First-principles data

CaMg15Ge16AsN31 [P1] by DFT-r2SCAN => magnetic moment 0.0 μB per atom
In11P8Te4 [P-42m] by r²SCAN+rVV10 => magnetic moment 0.0 μB per atom
SrCu2TiS4 [P222_1] by r²SCAN+rVV10 => magnetic moment 0.0 μB per atom
cadmium orthoborate (Cd3(BO3)2) [Pnnm] by DFT-HSE06 => magnetic moment 0.0 μB per atom
Sc17Co15 [Fm-3m] by DFT-r2SCAN => magnetic moment 0.1 μB per atom
Hf16Zr7Ge8MoO64 [P-42m] by DFT-r2SCAN (remark: the magnetic order is undecided) => magnetic moment 0.0 μB per atom
Ti5Os4 [R-3] by DFT-r2SCAN => magnetic moment 0.0 μB per atom
Ti2SnO5 [Cmcm] by DFT-r2SCAN => magnetic moment 0.0 μB per atom
PbO2 [I4/m] by DFT-HSE06 => magnetic moment 0.0 μB per atom
neodymium dititanate (Nd2Ti2O7) [Fd-3m] by DFT-r2SCAN (remark: 4f moments left out) => magnetic moment 0.0 μB per atom
LaPb7 [Fm-3m] by DFT-r2SCAN => magnetic moment 0.0 μB per atom
InRh12Sb10Se13 [P3] by r²SCAN+rVV10 => magnetic moment 0.0 μB per atom